{"formula": "HfSn3O8", "sg": "P-4m2", "case": "-1% uniaxial strain along [001]", "xc": "PBEsol", "strain-induced change in total energy [meV atom⁻¹]": 0.571, "uniaxial stress σ (positive in tension) [GPa]": -1.319}
{"formula": "InAl3P2Sb2", "sg": "Cm", "case": "+1% biaxial strain in the (001) plane", "xc": "r²SCAN", "strain-induced change in total energy [meV atom⁻¹]": 1.877, "direction-averaged in-plane stress σip (positive for tension) [GPa]": 1.152}
{"formula": "orthorhombic Ba₆Sr₂MgCa₃", "sg": "Imm2, orthorhombic", "case": "-0.75% uniaxial strain along [100]", "xc": "r²SCAN", "strain-induced change in total energy [meV atom⁻¹]": 0.166, "uniaxial stress σ (positive in tension) [GPa]": -0.118}
{"formula": "15R-zinc monosulfide", "case": "+4.5% biaxial strain in the (0001) plane, other dimensions held", "xc": "Stillinger-Weber (force field)", "strain-induced change in total energy [meV atom⁻¹]": 39.54, "direction-averaged in-plane stress σip (positive for tension) [GPa]": 7.127}
{"formula": "tetragonal NbSiAs", "sg": "P4/nmm, tetragonal", "case": "-1% biaxial strain in the (110) plane", "xc": "MACE-MPA-0 (machine-learned potential)", "strain-induced change in total energy [meV atom⁻¹]": 4.215, "direction-averaged in-plane stress σip (positive for tension) [GPa]": -4.174}
{"formula": "tetragonal Ga₅PAs₄", "sg": "I4̄m2, tetragonal", "case": "-0.8% biaxial strain in the (001) plane", "xc": "PBEsol", "strain-induced change in total energy [meV atom⁻¹]": 1.074, "direction-averaged in-plane stress σip (positive for tension) [GPa]": -0.983}
{"formula": "monoclinic tritin tetraoxide", "sg": "P2₁/c, monoclinic", "case": "+2.4% biaxial strain in the (100) plane", "xc": "r²SCAN+rVV10", "strain-induced change in total energy [meV atom⁻¹]": 9.526, "direction-averaged in-plane stress σip (positive for tension) [GPa]": 3.773}
{"formula": "zincblende aluminum monophosphide", "case": "-0.5% biaxial strain in the (110) plane", "xc": "GFN1-xTB (tight binding)", "strain-induced change in total energy [meV atom⁻¹]": 0.449, "direction-averaged in-plane stress σip (positive for tension) [GPa]": -0.710}